First-principles data

one Ga adatom on a bare (010)-oriented NiSi surface (Pnma cell with its shortest axis along b) / transition-state theory on RPBE with r2SCAN+rVV10's prefactor (remark: the same calculation in r2SCAN+rVV10 missed its lab check on barriers; probably depends on the cell's size; the thin slab distorts; the surface is metastable, as it has a lower form) / adatom hop rate per path along the second-easiest diffusion direction at 25 °C 0.099 s⁻¹ / adatom hop rate per path along the second-easiest diffusion direction at 100 °C 58 s⁻¹ / adatom hop rate per path along the second-easiest diffusion direction at 250 °C 84000 s⁻¹ / adatom hop rate per path along the second-easiest diffusion direction at 400 °C 4.8e+06 s⁻¹
one adsorbed Au atom on an W(211) substrate / transition-state theory on PBEsol (remark: the same calculation in r2SCAN+rVV10 missed its lab check on barriers) / adatom hop rate per path along the second-easiest diffusion direction at 25 °C 280 s⁻¹ / adatom hop rate per path along the second-easiest diffusion direction at 100 °C 22000 s⁻¹ / adatom hop rate per path along the second-easiest diffusion direction at 250 °C 3.2e+06 s⁻¹ / adatom hop rate per path along the second-easiest diffusion direction at 400 °C 5e+07 s⁻¹
titanium adatom on vanadium (110) / transition-state theory on RPBE with PBEsol's prefactor (remark: the same calculation in r2SCAN+rVV10 missed its lab check on barriers; the slab's magnetism may be an artefact) / adatom hop rate per path along the second-easiest diffusion direction at 25 °C 3.5e+10 s⁻¹ / adatom hop rate per path along the second-easiest diffusion direction at 100 °C 8.8e+10 s⁻¹
one adsorbed Mn atom on an Cu(110) substrate / transition-state theory on PBEsol with r2SCAN+rVV10's prefactor (remark: the same calculation in r2SCAN+rVV10 missed its lab check on barriers) / adatom hop rate per path along the second-easiest diffusion direction at 25 °C 4.2e-09 s⁻¹ / adatom hop rate per path along the second-easiest diffusion direction at 100 °C 6.8e-05 s⁻¹ / adatom hop rate per path along the second-easiest diffusion direction at 250 °C 4.3 s⁻¹ / adatom hop rate per path along the second-easiest diffusion direction at 400 °C 2000 s⁻¹
a single Au adatom on bare InAs(110) / transition-state theory on PBEsol with r2SCAN+rVV10's prefactor (remark: the same calculation in r2SCAN+rVV10 missed its lab check on barriers; the search for paths was incomplete; the adatom is metastable, as it's lower once it enters or rearranges the surface; the saddle lies beneath the surface; the prefactor is assumed, and may be tenfold off) / adatom hop rate per path along the second-easiest diffusion direction at 25 °C 7.3 s⁻¹ / adatom hop rate per path along the second-easiest diffusion direction at 100 °C 1300 s⁻¹ / adatom hop rate per path along the second-easiest diffusion direction at 250 °C 480000 s⁻¹ / adatom hop rate per path along the second-easiest diffusion direction at 400 °C 1.3e+07 s⁻¹
Cl/GaN(101̄0) (single adatom, bare surface) / transition-state theory on HSE06//r2SCAN+rVV10 with r2SCAN+rVV10's prefactor (remark: the same calculation in r2SCAN+rVV10 missed its lab check on barriers) / adatom hop rate per path along the second-easiest diffusion direction at 25 °C 4.3e-15 s⁻¹ / adatom hop rate per path along the second-easiest diffusion direction at 100 °C 1.2e-09 s⁻¹ / adatom hop rate per path along the second-easiest diffusion direction at 250 °C 0.0019 s⁻¹ / adatom hop rate per path along the second-easiest diffusion direction at 400 °C 5.3 s⁻¹
adsorbed Ag monomer on the p(2×2) buckled-dimer phase of clean Si(100) / transition-state theory on PBEsol with r2SCAN+rVV10's prefactor (remark: the same calculation in r2SCAN+rVV10 missed its lab check on barriers; the search for paths was incomplete) / adatom hop rate per path along the second-easiest diffusion direction at 25 °C 520 s⁻¹ / adatom hop rate per path along the second-easiest diffusion direction at 100 °C 51000 s⁻¹ / adatom hop rate per path along the second-easiest diffusion direction at 250 °C 9.5e+06 s⁻¹ / adatom hop rate per path along the second-easiest diffusion direction at 400 °C 1.7e+08 s⁻¹
P/AlN(101̄0) (single adatom, bare surface) / transition-state theory on PBEsol with r2SCAN+rVV10's prefactor (remark: the same calculation in r2SCAN+rVV10 missed its lab check on barriers) / adatom hop rate per path along the second-easiest diffusion direction at 25 °C 5.2e-26 s⁻¹ / adatom hop rate per path along the second-easiest diffusion direction at 100 °C 3e-18 s⁻¹ / adatom hop rate per path along the second-easiest diffusion direction at 250 °C 2.1e-09 s⁻¹ / adatom hop rate per path along the second-easiest diffusion direction at 400 °C 0.00017 s⁻¹
Y/RuAl(110) (single adatom, bare surface) / transition-state theory on RPBE with rev-vdW-DF2's prefactor (remark: the same calculation in r2SCAN+rVV10 missed its lab check on barriers) / adatom hop rate per path along the second-easiest diffusion direction at 25 °C 2.5 s⁻¹ / adatom hop rate per path along the second-easiest diffusion direction at 100 °C 620 s⁻¹ / adatom hop rate per path along the second-easiest diffusion direction at 250 °C 330000 s⁻¹ / adatom hop rate per path along the second-easiest diffusion direction at 400 °C 1.1e+07 s⁻¹
a single Ga adatom on bare GaAs(110) / transition-state theory on r2SCAN+rVV10 (remark: this method missed its lab check on barriers) / adatom hop rate per path along the second-easiest diffusion direction at 25 °C 200 s⁻¹ / adatom hop rate per path along the second-easiest diffusion direction at 100 °C 20000 s⁻¹ / adatom hop rate per path along the second-easiest diffusion direction at 250 °C 3.8e+06 s⁻¹ / adatom hop rate per path along the second-easiest diffusion direction at 400 °C 7.1e+07 s⁻¹
one adsorbed Si atom on an Al(110) substrate / transition-state theory on RPBE with r2SCAN+rVV10's prefactor (remark: the same calculation in r2SCAN+rVV10 missed its lab check on barriers) / adatom hop rate per path along the second-easiest diffusion direction at 25 °C 0.066 s⁻¹ / adatom hop rate per path along the second-easiest diffusion direction at 100 °C 37 s⁻¹ / adatom hop rate per path along the second-easiest diffusion direction at 250 °C 51000 s⁻¹ / adatom hop rate per path along the second-easiest diffusion direction at 400 °C 2.8e+06 s⁻¹